Computed values

crystal, symmetry, functional, remark, hole effective mass mh* harmonically averaged over directions [m_0]
CdCN2, R-3m, HSE06, doubtful, 0.682